First-principles data

Formula  Symmetry  System  Theory  Result
TiOsCoGa  F-43m, No. 216  -  SevenNet-0 (machine-learned potential)  longitudinal speed of sound in a polycrystal 4.853 km/s; transverse speed of sound in a polycrystal 1.966 km/s; elastic Debye temperature 276.9 K
Nb<sub>3</sub>VP<sub>4</sub>  P3m1, No. 156  at the lattice parameters of Hf<sub>3</sub>VP<sub>4</sub>  DFT-HSE06  calculated band gap 0.00 eV